DFT results

At the DFT-PBEsol level, orthorhombic Ga6MnNi5 (Immm) (+2% biaxial strain in the (001) plane, other dimensions held) (remark: not the ground state) shows an average nearest-neighbor distance of 2.488 Å, a smallest first-neighbour distance of gallium of 2.467 Å and a maximum first-shell bond length around gallium of 3.136 Å. At the DFT-r2SCAN level, orthorhombic SiSn3Sr4 (Pmm2) (+3% uniaxial strain along [001], other dimensions held) shows an average nearest-neighbor distance of 3.154 Å, a smallest first-neighbour distance of silicon of 2.793 Å and a maximum first-shell bond length around silicon of 2.793 Å. According to DFT-PBEsol, cubic Co2MnPb (Fm-3m) (+1.5% uniaxial strain along [001], other dimensions held) has an average nearest-neighbor distance of 2.612 Å, a smallest first-neighbour distance of cobalt of 2.612 Å and a maximum first-shell bond length around cobalt of 2.612 Å. At the DFT-r2SCAN level, hexagonal Ca3Ga3Ge2Pd (P-62m) (+3% biaxial strain in the (0001) plane, other dimensions held) shows an average nearest-neighbor distance of 2.851 Å, a smallest first-neighbour distance of calcium of 3.012 Å and a maximum first-shell bond length around calcium of 3.723 Å. At the DFT-r2SCAN level, HfPd2NiGe2 (P-4m2) (on the lattice of TiPd2NiGe2) shows an average nearest-neighbor distance of 2.524 Å and an average Hf-site bond length (12 nearest neighbors) of 2.706 Å. At the DFT-r2SCAN level, trigonal As4B3Bi2Ga3 (P3m1) (on the lattice of Ga3B3As4Sb2) shows an average nearest-neighbor distance of 2.243 Å and a d_avg (Bi site to first-shell neighbours) of 2.347 Å. According to DFT-HSE06, cubic F6Fr2Pt (Fm-3m) (on the lattice of Fr2NiF6) has an average nearest-neighbor distance of 2.237 Å and an average Pt-site bond length (6 nearest neighbors) of 1.943 Å. At the DFT-r2SCAN level, rhombohedral Al4As3InN2 (R3m) (on the lattice of InGa4N2As3) shows an average nearest-neighbor distance of 2.220 Å and a d_avg (Al site to first-shell neighbours) of 2.313 Å. According to DFT-PBEsol, cubic Mn4SSe3 (P-43m) (on the lattice of Mg4Se3S) has an average nearest-neighbor distance of 2.499 Å and an average Mn-site bond length (4 nearest neighbors) of 2.540 Å. At the DFT-r2SCAN level, orthorhombic copper germanium selenide (Imm2) (+2.25% uniaxial strain along [010], other dimensions held) shows an average nearest-neighbor distance of 2.405 Å, a smallest first-neighbour distance of germanium of 2.394 Å and a maximum first-shell bond length around germanium of 2.517 Å. According to DFT-r2SCAN, beta-MoNi4 (+1.5% uniaxial strain along [110], other dimensions held) has an average nearest-neighbor distance of 2.513 Å, a smallest first-neighbour distance of molybdenum of 2.522 Å and a maximum first-shell bond length around molybdenum of 2.573 Å. According to DFT-r2SCAN, rhombohedral BiPb2Se6Ti (R-3) (-3% biaxial strain in the (0001) plane, other dimensions held) has an average nearest-neighbor distance of 2.647 Å, a smallest first-neighbour distance of titanium of 2.533 Å and a maximum first-shell bond length around titanium of 2.533 Å. According to HSE06+D3, trigonal BrSbTe (P3m1) (on the lattice of SbSeBr) has an average nearest-neighbor distance of 2.935 Å and an average Te-site bond length (3 nearest neighbors) of 2.902 Å. At the DFT-HSE06 level, NaSnCl3 (Pm) (on the lattice of CuSnCl3) shows an average nearest-neighbor distance of 2.584 Å and an average Na-site bond length (4 nearest neighbors) of 2.600 Å. According to DFT-r2SCAN, monoclinic As5Bi3Te6 (Pm) (+2% biaxial strain in the (001) plane, other dimensions held) has an average nearest-neighbor distance of 2.783 Å, a smallest first-neighbour distance of bismuth of 2.810 Å and a maximum first-shell bond length around bismuth of 3.278 Å. According to DFT-HSE06, rhombohedral LAO (R-3c) (+3.6% shear strain between [1-100] and [11-20]) has an average nearest-neighbor distance of 2.012 Å, a smallest first-neighbour distance of lanthanum of 2.476 Å and a maximum first-shell bond length around lanthanum of 2.966 Å. According to DFT-r2SCAN, rhombohedral C2Ge3Pb2Si3 (R3m) (on the lattice of Hf2Si3C2Ge3) has an average nearest-neighbor distance of 2.146 Å and a d_avg (Pb site to first-shell neighbours) of 2.647 Å. According to HSE06+D3, rhombohedral B4CCl6O (R3m) (+1.5% shear strain between [0001] and [11-20]) has an average nearest-neighbor distance of 1.613 Å, a smallest first-neighbour distance of oxygen of 1.132 Å and a maximum first-shell bond length around oxygen of 1.132 Å. According to DFT-r2SCAN, monoclinic GaRu4Y4 (C2/m) (on the lattice of Y4Co4Ga) has an average nearest-neighbor distance of 2.617 Å and a d_avg (Ru site to first-shell neighbours) of 2.735 Å. According to DFT-r2SCAN, orthorhombic MgNiZn10 (Imm2) (on the lattice of NiPdZn10) has an average nearest-neighbor distance of 2.563 Å and an average Mg-site bond length (12 nearest neighbors) of 2.728 Å. According to DFT-r2SCAN, tetragonal CrO6Re (P4/mmm) (on the lattice of CrMoO6) has an average nearest-neighbor distance of 1.848 Å and an average Re-site bond length (6 nearest neighbors) of 1.850 Å. According to DFT-PBEsol, monoclinic Al2Te5 (C2/m) (on the lattice of Tl2Te5) has an average nearest-neighbor distance of 2.790 Å and an average Al-site bond length (9 nearest neighbors) of 3.495 Å. At the DFT-r2SCAN level, orthorhombic B2Fe5Ti (Immm) (on the lattice of HfFe5B2) (remark: doubtful) shows an average nearest-neighbor distance of 2.208 Å and an average Ti-site bond length (20 nearest neighbors) of 2.948 Å. At the DFT-r2SCAN level, orthorhombic Ag3Rh5 (Pmm2) (on the lattice of Co5Ag3) shows an average nearest-neighbor distance of 2.580 Å and an average Rh-site bond length (12 nearest neighbors) of 2.675 Å. At the DFT-r2SCAN level, tetragonal Pt2Si3 (P-4c2) (on the lattice of Co2Si3) shows an average nearest-neighbor distance of 2.251 Å and a d_avg (Pt site to first-shell neighbours) of 2.356 Å. At the DFT-r2SCAN level, tetragonal Cr8Ir (I4/mmm) (+3% uniaxial strain along [001], other dimensions held) shows an average nearest-neighbor distance of 2.421 Å, a smallest first-neighbour distance of iridium of 2.587 Å and a maximum first-shell bond length around iridium of 2.928 Å. At the DFT-r2SCAN level, orthorhombic CoSiV (Pnma) (+5.4% shear strain between [100] and [010]) shows an average nearest-neighbor distance of 2.282 Å, a smallest first-neighbour distance of vanadium of 2.430 Å and a maximum first-shell bond length around vanadium of 3.125 Å. At the DFT-r2SCAN level, trigonal Ga2LaYZn2 (P-3m1) (on the lattice of SrYZn2Ga2) shows an average nearest-neighbor distance of 2.786 Å and an average La-site bond length (14 nearest neighbors) of 3.439 Å. At the DFT-r2SCAN level, orthorhombic CuNiO2 (Pmmm) (+1% uniaxial strain along [010], other dimensions held) shows an average nearest-neighbor distance of 1.894 Å, a smallest first-neighbour distance of nickel of 1.865 Å and a maximum first-shell bond length around nickel of 1.893 Å. According to DFT-PBEsol, hexagonal lutetium fluoride (LuF3) (P6_3/m) (on the lattice of NpF3) has an average nearest-neighbor distance of 2.297 Å and an average Lu-site bond length (9 nearest neighbors) of 2.383 Å. At the DFT-r2SCAN level, monoclinic GaN2Sc (Cm) (on the lattice of ScAlN2) shows an average nearest-neighbor distance of 2.091 Å and an average Ga-site bond length (6 nearest neighbors) of 2.134 Å. According to DFT-r2SCAN, MgHf5 (P-62m) (on the lattice of MgAg5) has an average nearest-neighbor distance of 2.874 Å and an average Hf-site bond length (12 nearest neighbors) of 2.911 Å.